the Wannier-Mott model (on r2SCAN's masses and permittivity) gives K4H3(OH) (space group R3m) a binding energy of the exciton by the Wannier-Mott model of 0.876 eV and a radius of the exciton by the Wannier-Mott model of 3.3 Å. the Wannier-Mott model (on r2SCAN's masses and permittivity) gives CsGeBr2Cl (space group Cmcm) a binding energy of the exciton by the Wannier-Mott model of 0.202 eV and a radius of the exciton by the Wannier-Mott model of 8.2 Å. the Wannier-Mott model (on r2SCAN's masses and permittivity) predicts that F2OSn (space group Imma) has a binding energy of the exciton by the Wannier-Mott model of 0.826 eV and a radius of the exciton by the Wannier-Mott model of 3.1 Å. the Wannier-Mott model (on r2SCAN's masses and permittivity) predicts that cubic antiperovskite BrORb3 has a binding energy of the exciton by the Wannier-Mott model of 0.461 eV and a radius of the exciton by the Wannier-Mott model of 5.5 Å. the Wannier-Mott model (on r2SCAN's masses and permittivity) gives I2Sn3Te2 (space group R-3m) a binding energy of the exciton by the Wannier-Mott model of 0.009 eV and a radius of the exciton by the Wannier-Mott model of 59.7 Å. the Wannier-Mott model (on r2SCAN's masses and permittivity) predicts that BaNa2O2 (space group P-3m1) has a binding energy of the exciton by the Wannier-Mott model of 0.412 eV and a radius of the exciton by the Wannier-Mott model of 5.3 Å.